Simulation summary

compound, space group, case, theory, remark, result
Fe5Co6Al(011) slab, "Immm, orthorhombic", "top layer Co, then Fe, Co, Fe and Co", DFT-r2SCAN, -, work function 3.87 eV
diamond-cubic Ge, Fd-3m, Sb on Ge's site next to Sb on Ge's site, DFT-HSE06, -, net spin moment (charge +2) 0 μB; net spin moment (charge 0) 0 μB
K4Na2Si6O15(100) slab, "C2/c, monoclinic", "top layer half a layer of K, then O, from the bulk band edges", DFT-HSE06, -, electron affinity 0.08 eV
SrAg2Te2(10-12) slab, "P-3m1, trigonal", "top layer Te, then Ag, from the bulk band edges", DFT-HSE06, -, ionization potential 4.99 eV
CuPt-ordered InGaP2, -, gallium self-interstitial, r²SCAN with HSE06 band edges, further charges may be stable, zero phonon line (electron capture at charge +2) 0.91 eV; relaxation energy (electron capture at charge +2) 0.24 eV; emission peak if radiative (electron capture at charge +2) 0.66 eV; emission width at 300 K (electron capture at charge +2) 0.27 eV
InVO4, Cmcm, Sn on In's site, r²SCAN with HSE06 band edges, -, emission width at 300 K (hole capture at charge 0) 0.46 eV
safflorite (cobalt diarsenide), "Pnnm, orthorhombic", "(010) slab, top layer As, then Co", DFT-r2SCAN, -, work function 4.99 eV
chalcopyrite ZnGeP2, I-42d, "Sb on Ge's site, in the growth that favours it most", r²SCAN with HSE06 band edges, -, formation energy with Fermi level at valence band top (charge +1) 0.36 eV; formation energy with Fermi level at valence band top (charge 0) 1.79 eV; formation energy with Fermi level at valence band top (charge -1) 3.50 eV
Sn4Te5(01-11) slab, "P-3m1, trigonal", "top layer Te, then Sn, Sn, Te, Te and Te", r²SCAN+rVV10, -, tensile surface stress averaged over directions 0.0 N/m
ZnPtF6, "R-3, rhombohedral", "substitutional cobalt on the zinc site, Δμ at the growth limit of lowest defect ΔHf", r²SCAN with HSE06 band edges, further charges may be stable, formation energy with Fermi level at valence band top (charge +1) -1.39 eV; formation energy with Fermi level at valence band top (charge 0) -0.10 eV
strontium peroxide (SrO2), "C2/c, monoclinic", substitutional fluorine on the oxygen site, r²SCAN with HSE06 band edges, -, unpaired electrons (charge +1) 0.00; unpaired electrons (charge 0) 1; unpaired electrons (charge -1) 0.00
Cu2CdSiSe3S, "Cm, monoclinic", substitutional lithium on the cadmium site, DFT-HSE06, -, transition level above valence band (0/-1) 0.08 eV; transition level below conduction band (0/-1) 1.60 eV
Sr3Nb2O7, "I4/mmm, tetragonal", -, DFT-r2SCAN, -, volume 14.0 Å³/atom
VRuBi, "P4/nmm, tetragonal", -, r²SCAN+rVV10, -, computed layer band gap 0.00 eV
AgCdInSe3, Cm, "N on Se's site, site 2a at 0.17 0 0.9, in the growth that favours it most", r²SCAN+rVV10 with HSE06 band edges, -, formation energy with Fermi level in mid gap 3.29 eV
cesium tetrathioarsenate (Cs3AsS4), "Pnma, orthorhombic", "substitutional fluorine on the sulfur site, 4c lattice site at (0.21, 0.25, 0.75) in reduced coordinates", r²SCAN+rVV10 with HSE06 band edges, further charges may be stable, zero phonon line (electron capture at charge 0) 1.75 eV; relaxation energy (electron capture at charge 0) 0.98 eV; mean phonon energy (electron capture at charge 0) 33 meV; lower bound on the Huang Rhys factor (electron capture at charge 0) 29.7; classical barrier to nonradiative capture (electron capture at charge 0) 0.15 eV; emission peak if radiative (electron capture at charge 0) 0.76 eV
YIrIn5(112) slab, "P4/mmm, tetragonal", "top layer 2 In, then YIrIn", DFT-r2SCAN, -, surface energy 0.87 J/m2
Mn5Ga3, "Cmmm, orthorhombic", "migration of the manganese vacancy, path: the easiest that leads in all three directions", r²SCAN on a learned potential's paths, -, migration barrier in all three directions 1.23 eV
In3AlP4, "P-43m, cubic", indium vacancy, r²SCAN with HSE06 band edges, -, transition level above valence band (+3/+1) 0.39 eV; transition level below conduction band (+3/+1) 1.61 eV; transition level above valence band (+1/-2) 1.19 eV; transition level below conduction band (+1/-2) 0.82 eV; transition level above valence band (-2/-3) 1.24 eV; transition level below conduction band (-2/-3) 0.76 eV
AgMg2AlTe4, "I-42m, tetragonal", "magnesium vacancy, Δμ at the growth limit of lowest defect ΔHf", r²SCAN+rVV10 with HSE06 band edges, further charges may be stable, formation energy with Fermi level at valence band top (charge +4) 2.75 eV; formation energy with Fermi level at valence band top (charge +3) 2.17 eV; formation energy with Fermi level at valence band top (charge +2) 2.00 eV; formation energy with Fermi level at valence band top (charge +1) 2.06 eV; formation energy with Fermi level at valence band top (charge -1) 2.34 eV; formation energy with Fermi level at valence band top (charge -2) 3.50 eV
BaCu2O2, "I41/amd, tetragonal", oxygen vacancy, r²SCAN with HSE06 band edges, further charges may be stable, transition level above valence band (+1/0) 0.90 eV; transition level below conduction band (+1/0) 1.69 eV
SrCu2GeS4, "P3221, trigonal", substitutional lithium on the strontium site, r²SCAN with HSE06 band edges, -, transition level above valence band (0/-1) 0.08 eV; transition level below conduction band (0/-1) 2.31 eV
Nd2Ni2In(110) slab, "P4/mbm, tetragonal", "top layer Nd, then 2 In and, on the other side, top layer Ni, then Nd2Ni2", DFT-r2SCAN, -, mean surface energy 1.18 J/m²; mean tensile surface stress averaged over directions 0.9 N/m
Y3ZrO6(21-34) slab, "R-3, rhombohedral", "top layer Y, then YO2, Y and Zr2O8, from the bulk band edges", DFT-HSE06, -, electron affinity 2.62 eV
rhombohedral boron carbide, -, "boron vacancy, 18h site at (0.17, 0.83, 0.14), under the most favorable growth conditions for the defect", r²SCAN with HSE06 band edges, -, formation energy with Fermi level at valence band top (charge +2) 4.22 eV; formation energy with Fermi level at valence band top (charge +1) 3.69 eV; formation energy with Fermi level at valence band top (charge 0) 4.41 eV; formation energy with Fermi level at valence band top (charge -1) 5.88 eV; formation energy with Fermi level at valence band top (charge -2) 8.56 eV
Hf3P2(013) slab, "Pnma, orthorhombic", "top layer P, then P and 2 Hf", DFT-r2SCAN, -, outer atoms move out from slab middle (P) -0.01 Å
Mg2Ir5GaB2, "P4/mbm, tetragonal", "neutral iridium vacancy, 8j site at (0.07, 0.21, 0.5), Ir-rich conditions", DFT-r2SCAN, -, formation energy 1.96 eV
monoclinic niobium ditelluride(10-1) slab, "C2/m, monoclinic", "top layer Te, then Nb", r²SCAN+rVV10, -, work function 5.04 eV
antifluorite sodium sulphide, "Fm-3m, cubic", substitutional nickel on the sodium site, r²SCAN with HSE06 band edges, -, zero phonon line (hole capture at charge 0) 1.84 eV; relaxation energy (hole capture at charge 0) 0.81 eV; mean phonon energy (hole capture at charge 0) 23 meV; lower bound on the Huang Rhys factor (hole capture at charge 0) 35.0; classical barrier to nonradiative capture (hole capture at charge 0) 0.33 eV; emission peak if radiative (hole capture at charge 0) 1.03 eV
cubic zirconium dioxide(111) slab, "Fm-3m, cubic", "top layer O, then Zr, from the bulk band edges", DFT-r2SCAN, -, ionization potential 7.13 eV
CuAsO4, "C2/m, monoclinic", "substitutional cobalt on the copper site, assuming phase equilibrium with the bulk decomposition products", r²SCAN+rVV10 with HSE06 band edges, further charges may be stable, formation energy with Fermi level at valence band top (charge +2) 0.34 eV; formation energy with Fermi level at valence band top (charge +1) -0.25 eV; formation energy with Fermi level at valence band top (charge 0) 0.64 eV
Ba2InAlO5(10-10) slab, "P63/mmc, hexagonal", "top layer half a layer of O, then Ba3In2O2, 4 O and Ba2Al4O4, from the bulk band edges", DFT-HSE06, -, electron affinity 2.58 eV